| crystal | symmetry | system | theory | remark | enthalpy of formation [eV per atom] | expt. |
|---|---|---|---|---|---|---|
| ScTi₂Ru₃ | P3̄m1, trigonal | - | PBEsol | - | -0.68 | - |
| In₃As₂P | Cmc2₁, orthorhombic | - | PBE | doubtful: it includes the strain energy of another functional's geometry | -0.21 | - |
| Cd₃MgZn₂O₆ | P31m, trigonal | - | LDA | doubtful: it includes the strain energy of another functional's geometry | -1.66 | - |
| HfTaSe₄ | C2/m, monoclinic | ultrathin sheet, layer count 1 | PBE+D3(BJ) | - | -0.92 | - |
| scheelite zirconium germanate | - | - | LAK | doubtful: it includes the strain energy of another functional's geometry | -2.86 | - |
| NbMoS4 | Pmn21 | - | PBEsol | - | -0.78 | - |
| SbAlSe₃ | P3m1, trigonal | - | r²SCAN+rVV10 | doubtful: it includes the strain energy of another functional's geometry | -0.56 | - |
| Mg3AsSb | Pmm2 | - | PBEsol | - | -0.43 | - |
| ordered Hf₀.₂₅Zr₀.₂₅Ti₀.₅GeSi | C2, monoclinic | - | LAK | doubtful: it includes the strain energy of another functional's geometry | -0.30 | - |
| Sn2Sb2SeTe4 | Cm | - | PBE | doubtful: it includes the strain energy of another functional's geometry | -0.19 | - |
| InGaS2 | P63mc | sheet, 1 layer | LDA | doubtful: it includes the strain energy of another functional's geometry | -0.61 | - |
| ordered In₀.₅Ga₀.₅Sb | Cm, monoclinic | - | PBEsol | - | -0.06 | - |
| ZrGe₂Si₃O₁₂ | P1, triclinic | - | rVV10 | doubtful: it includes the strain energy of another functional's geometry | -2.53 | - |
| rhombohedral LAO | R3̄c, rhombohedral | - | PBEsol | - | -3.45 | formation enthalpy -1801.6 kJ/mol (perovskite, 298 K) |
| AlIn4GaTe3Se3 | - | sheet | PET-OMat-S (machine-learned potential) | - | -0.46 | - |
| HfSn₂GeSi₂N₈ | Pm, monoclinic | - | MACE-MPA-0 (machine-learned potential) | - | -0.51 | - |
| ordered Cs₀.₅Li₀.₅AuS | C2/m, monoclinic | - | LDA | doubtful: it includes the strain energy of another functional's geometry | -0.67 | - |
| ordered BaZr₀.₅Ti₀.₅O₃ | Fm3̄m, cubic | - | MACE-MPA-0+D3(BJ) (machine-learned potential) | - | -3.39 | - |
| ordered Ta₀.₇₅Nb₀.₂₅NBr | P3m1, trigonal | - | PBE+D3(BJ) | - | -0.52 | - |
| A-type scandia | - | - | MACE-MPA-0 (machine-learned potential) | - | -3.58 | Sc2O3 (Ia-3): formation enthalpy -1905 kJ/mol, or -3.949 eV/atom |
| orthorhombic dimolybdenum carbide | - | - | revPBE | doubtful: it includes the strain energy of another functional's geometry | -0.19 | formation enthalpy -52.3 kJ/mol (orthorhombic, 298 K) |
| HfIrSi2 | Pmn21 | - | PBEsol | doubtful: it includes the strain energy of another functional's geometry | -0.70 | - |
| K₂AgSbCl₆ | Fm3̄m, cubic | - | PBEsol | - | -1.26 | - |
| rocksalt lead telluride | Fm3̄m, cubic | - | r²SCAN+rVV10 | doubtful: it includes the strain energy of another functional's geometry | -0.50 | formation enthalpy -73.2 kJ/mol (B1, 298 K) |